DFT results

W2GeSi3 in Cmmm, V substituting for W (next to 10 Si), 1 in 8 / DFT-PBEsol / substitution energy: -0.41 eV
MgCo2S4 in Fd-3m, I substituting for S, 1 in 16 / DFT (LDA) (remark: doubtful: it includes the strain energy of another functional's geometry) / substitution energy: 1.49 eV
GaSe, selenium-site arsenic in a sheet, site fraction 1/18 / PET-OMat-S (machine-learned potential) / substitution energy: 1.23 eV
GeSi3O8 in Immm, #71, silicon-site iron (site 2 of 2), site fraction 1/9 / DFT-r2SCAN (remark: doubtful: it includes the strain energy of another functional's geometry) / substitution energy: 4.63 eV
InGaScSb3 in I4mm, #107, indium-site cadmium, site fraction 1/5 / DFT (LDA) (remark: doubtful: it includes the strain energy of another functional's geometry) / substitution energy: 0.26 eV
WMoPt2 in Pmm2, #25, molybdenum-site chromium, site fraction 1/8 / DFT-PBEsol / substitution energy: 0.44 eV
TiSiC2 in P3m1, Nb substituting for Ti (site 1 of 2), 1 in 8 / vdW-DF-C09 (remark: doubtful: it includes the strain energy of another functional's geometry) / substitution energy: 0.84 eV
GaP, phosphorus-site selenium, site fraction 1/16 / DFT-PBEsol / substitution energy: 0.85 eV
Ta6Ni16Si7 in Fm-3m, Ge substituting for Si (site 1 of 2), 1 in 7 / DFT (LDA) (remark: doubtful: it includes the strain energy of another functional's geometry) / substitution energy: 1.18 eV
1T-HfS2 in P-3m1, #164, hafnium-site lutetium, (0001)-oriented, in-plane biaxial strain of +3%, 1 of 9 sites doped / DFT (LDA) (remark: doubtful: it includes the strain energy of another functional's geometry) / substitution energy: 0.05 eV
MgAl2 in I41/amd, #141, aluminum-site indium, (001)-oriented, in-plane biaxial strain of +1.5%, 1 of 16 sites doped / DFT-PBE (remark: doubtful: it includes the strain energy of another functional's geometry) / substitution energy: 0.42 eV
Ge3Si3N8 in C2, #5, germanium-site gallium (site 1 of 2), site fraction 1/6 / PET-OMat-S (machine-learned potential) / substitution energy: 0.41 eV
GeSiCSn in P63mc, #186, germanium-site aluminum, site fraction 1/8 / DFT-PBEsol / substitution energy: 0.72 eV
CdMnTe2 in Cmmm, Bi substituting for Te (next to 4 Cd and 2 Mn), 1 in 16 / DFT-PBE / substitution energy: 1.28 eV
In2AlAsSb2 in P3m1, #156, aluminum-site tin, site fraction 1/4 / DFT-r2SCAN / substitution energy: 0.70 eV
GeSi2 in Cm, #8, silicon-site boron (site 8 of 8), site fraction 1/16 / DFT-PBEsol / substitution energy: 0.87 eV
SnGe2Si5 in P3m1, #156, germanium-site aluminum (next to 1 Ge and 3 Si), site fraction 1/8 / DFT (LDA) (remark: doubtful: it includes the strain energy of another functional's geometry) / substitution energy: 0.20 eV
HfZrO4 in Pban, Y substituting for Zr, 1 in 4 / DFT-PBEsol (remark: doubtful: it includes the strain energy of another functional's geometry) / substitution energy: 2.12 eV
MgCd2ZnO4 in P3m1, La substituting for Mg, 1 in 4 / PET-OMat-S (machine-learned potential) / substitution energy: -1.47 eV
CoNiSi4 in R-3m, #166, nickel-site gold, site fraction 1/4 / DFT-PBE (remark: doubtful: it includes the strain energy of another functional's geometry) / substitution energy: 2.27 eV
ZrCuSiAs in P4/nmm, #129, zirconium-site hafnium, site fraction 1/8 / DFT-PBEsol / substitution energy: 0.33 eV
Co4GeSi3 in R3, #146, cobalt-site nickel (next to 6 Co, 1 Ge and 6 Si), site fraction 1/16 / DFT-PBE (remark: doubtful: it includes the strain energy of another functional's geometry) / substitution energy: 0.05 eV
InGa3S4 in P3m1, #156, indium-site lead, site fraction 1/4 / PBE+D3(BJ) / substitution energy: 1.67 eV
Ag5Zn8 in I-43m, #217, zinc-site aluminum (12-fold site), site fraction 1/16 / PET-MAD-S 1.6 (machine-learned potential) / substitution energy: 0.09 eV